formula, symmetry, case, theory, remark, result
HfPd9Sn2, "P4/mmm, no. 123", "neutral Hf antisite on the Pd site (site 1 of 4), relative to the pure elements, supercell of 24 atoms", r2SCAN+SOC, doubtful: it includes the strain energy of another functional's geometry, defect formation enthalpy ΔHf 1.98 eV
Hf2ZnC, "P6_3/mmc, no. 194", -, PBEsol, without LO-TO splitting, highest-frequency Γ mode without LO–TO splitting 594 cm-1
dibarium silicate (Ba2SiO4), "P2_1/m, no. 11", "(0 1 0) face, 11.4 Å thick", HSE06, -, surface energy 0.55 J m⁻²
Rb8Na4BiAs3, "Imm2, no. 44", -, r²SCAN, -, ΔEf -0.47 eV/atom
GaAl2P2Sb, "Cm, no. 8", "(0 1 0) face, 10.0 Å thick", r²SCAN, -, computed Eg^dir 1.287 eV
Ge3Bi11SeTe21, "P31m, no. 157", -, rVV10, -, largest local spin magnetic moment μ_spin 0.199 μB
MgMnIn4S8, R3m, -, HSE06, -, net magnetization 0.36 Bohr magnetons per atom
In4As3Sb, I-42m, "Si substituting for As (site 2 of 2), 1 in 12", PBEsol, -, computed energy gap between occupied and unoccupied states 0.000 eV
InGa3N2Sb2, "Cm, no. 8", "(0 1 0) face, 7.6 Å thick", r²SCAN, -, surface energy 0.34 J m⁻²
Rh2In3, "P-3m1, no. 164", -, PBEsol, -, N(E) within ~0.2 eV of EF 0.643 states/eV per atom; Voigt–Reuss–Hill shear modulus 48.23 GPa; E_Hill 129.0 GPa; elastic stiffness c11 197.4 GPa; elastic stiffness c12 101.1 GPa; elastic stiffness c13 86.29 GPa
Li2MnBr5, "Cm, no. 8", -, PBEsol, doubtful, computed width of the largest electronic gap close to EF 0.750 eV
InGeTe2, "R-3m, no. 166", "(11-20) face, 6.4 Å thick", PET-OMat-S (machine-learned potential), -, surface energy 0.34 J m⁻²
ScW, "P4/nmm, no. 129", "(0 0 1) face, 15.0 Å thick", MACE-MPA-0 (machine-learned potential), -, surface energy 0.83 J m⁻²
Ir2Co, -, "(110) surface slab, approx. thickness: 9 Å, orientation: {100} (parent cubic basis)", r²SCAN, doubtful, electron work function 5.25 eV
Ti3Te2, "I4/mmm, no. 139", "ultrathin sheet, 3-layer-thick film", r2SCAN+rVV10, -, electron work function 4.20 eV
ScCuB, "Cmcm, no. 63", "neutral Sc vacancy defect, relative to the pure elements, supercell of 30 atoms", r²SCAN, -, defect formation enthalpy ΔHf 4.30 eV
Au8In, "C2/m, no. 12", "(1 0 0) face, 12.9 Å thick", r²SCAN, -, electron work function 4.89 eV
MoSn5, I4/mcm, "(100) surface, 7.1 Å film", HSEsol, -, computed bandgap 0.00 eV
LaAu2Zn2, I4/mmm, "(100) surface, 8.2 Å film", HSE06, -, computed bandgap 0.00 eV
Cu3Ge, I4/mmm, "(100) surface, 11.0 Å film", PET-MAD-S 1.6 (machine-learned potential), -, surface energy 1.31 J m⁻²
Ba2Pd6CuP, "R-3m, no. 166", "(11-20) face, 6.8 Å thick", HSE06, -, computed bandgap 0.00 eV
SrAg5In, "I-4m2, no. 119", "(1 0 0) face, 10.8 Å thick", vdW-DF-C09, doubtful, N(E) within ~0.2 eV of EF 0.349 states/eV per atom
BaCo2S3, Cmcm, "Cl substituting for S (4-fold site), 1 in 12", r2SCAN+rVV10, -, largest local spin magnetic moment μ_spin 2.083 μB
Cu2NiAsS4, I-42m, "(100) surface, 5.2 Å film", vdW-DF-C09, -, electron work function 5.10 eV